DFT results

a silicon dangling bond with three oxygen back bonds near the interface between SiO<sub>2</sub> and Si(001) (model 3) (3.6 Å into the amorphous SiO2 from interface 2, total charge 0, reaction: Si• + HCl → Si-Cl + H) was studied in RPBE (remark: one path at one site in one model; not checked against measurements), where its asymptotic reaction energy (separated reactants to separated products) equals -0.04 eV.
Within HSE06 on r2SCAN geometries, Co on Al's site at the threading edge (a-type) dislocation in AlN in P63mc (Burgers vector 1/3⟨11-20⟩, line along [0001], glide plane (1-100), core structure: 4 ring, one defect per 10.0 Å of line) (remark: the same calculation in r2SCAN missed its lab check in Si; the clean core has a lower form, which was corrected for) is found to have a defect–dislocation binding energy at E<sub>F</sub> = E<sub>V</sub> + 0.5 eV, positive for attraction of 1.40 eV and a defect–dislocation binding energy at E<sub>F</sub> = E<sub>V</sub> + 3.72 eV, positive for attraction of 1.27 eV.
the reaction N2H4* + F* → NH2NH* + HF* on Rh(111) precovered with 9.9 F per nm² (1.01 nm² cell) was studied in RPBE//rev-vdW-DF2 (remark: it binds differently on the clean surface), where its coverage-induced shift of the transition-state energy from its clean-surface value, both relative to the gas phase equals -0.26 eV.
The vacancy-Sn pair (V<sub>P</sub>–Sn<sub>In</sub>) in InP (charge +1, spin 1/2, about Cs symmetry, nucleus: P with 4 In at 2.55 to 2.58 Å, 2.55 Å from the atom with the most spin, mean of 2 alike) was studied in HSE06 (remark: this charge is never the stable one), where its spin density integrated over the atom's Voronoi cell equals 0.052 electrons, its PAW-sphere s spin population of the atom equals 0.005 electrons, its p contribution to the site's PAW-sphere spin magnetisation equals 0.024 electrons and its N<sub>d</sub>↑ − N<sub>d</sub>↓ in the atom's PAW sphere equals 0.001 electrons.